With rev-vdW-DF2, we obtain for an ordered monolayer of the thiol C11H24OS (R-SH → RS* + H*, R = 11-hydroxyundecyl, H* on a surface anion) on bare monoclinic ZrO2(-111) (2.25 molecules per nm², 1 per cell) (remark: this kind of calculation missed its lab check; such changes were mostly too negative) a work function shift relative to the uncoated surface, from the vacuum potential step in the absence of band bending of -1.26 eV.
Calculations on an ordered monolayer of the sulfonic acid C6H6O3S (R-SO3H → RSO3* + H*, R = phenyl, H* on a surface anion) on adsorbate-free GaN(10$\bar{1}$0) (3.04 molecules/nm², 1 per cell) with optB88-vdW on rev-vdW-DF2 geometries (remark: this kind of calculation missed its lab check; such changes were mostly too negative) yield a work function shift relative to the uncoated surface, from the vacuum potential step in the absence of band bending of -1.23 eV.
With optB88-vdW on rev-vdW-DF2 geometries, we obtain for an ordered monolayer of the phosphonic acid C8H19O3P (R-PO(OH)2 → RPO3H* + ½ H2, R = octyl) on bare Rh(111) substrate (3.22 molecules/nm², 1 per cell) (remark: this kind of calculation missed its lab check; such changes were mostly too negative; noisy by about 0.05 eV) a work function shift ΔΦ on coating of -1.40 eV.
Calculations on an ordered monolayer of the thiol C12H23F3S (R-SH → RS* + ½ H2, R = 12,12,12-trifluorododecyl) on bare Al(111) substrate (4.15 molecules/nm², 2 per cell) with optB88-vdW on rev-vdW-DF2 geometries (remark: this kind of calculation missed its lab check; such changes were mostly too negative; noisy by about 0.05 eV; a thicker slab binds a little more weakly) yield a work function shift ΔΦ on coating of 0.95 eV.
Calculations on an ordered monolayer of the phosphonic acid C11H26NO3P (R-PO(OH)2 → RPO3H* + ½ H2, R = 11-aminoundecyl) on adsorbate-free RuAl(110) (3.19 molecules/nm², 2 per cell) with rev-vdW-DF2 (remark: this kind of calculation missed its lab check; r2SCAN+rVV10's magnetism here may be an artefact; such changes were mostly too negative) yield a work function shift ΔΦ on coating of -1.75 eV.
Calculations on an ordered monolayer of the thiol C6H5F9S (R-SH → RS* + ½ H2, R = 1H,1H,2H,2H-perfluorohexyl) on bare Pt(111) substrate (2.5 molecules/nm², 1 per cell) with BEEF-vdW on rev-vdW-DF2 geometries (remark: this kind of calculation missed its lab check; such changes were mostly too negative) yield a work function shift ΔΦ on coating of -0.62 eV.